DFT results

PET-OMAD-S+D3(BJ) (machine-learned potential) run on GeCl3 (R-3) finished: formation energy per atom = -0.95 eV atom⁻¹